DFT results

We ran r2SCAN meta-GGA on an In atom (neighbours O at 2.13, 2.15, 2.24 and 2.26 Å; H at 1.86 Å; nearest metal Zn at 3.11 Å; 1.86 Å from the defect) at interstitial H (charge -1; as H on metal; nearest metals In at 1.9 Å, Zn at 1.9 Å, In at 2.3 Å, Ga at 3.1 Å and In at 3.3 Å) in InGaZnO4 in a low-density amorphous state at 4.75 g/cm³ (remark: such values missed their lab check, which had only other elements; a learned potential made the glass; usually not the lowest form at this charge; includes a lasting rearrangement of the glass; the sign means little, as η is near 1) and found that its quadrupole coupling C_Q of ¹¹⁵In is 209 MHz and its field-gradient asymmetry η is 0.93.